Ba2CdAs2 (Cmc21); r2SCAN meta-GGA; calculated direct band gap: 0.78 eV
NaCd (Fd-3m); r2SCAN meta-GGA; magnetic moment: 0.00 μB per atom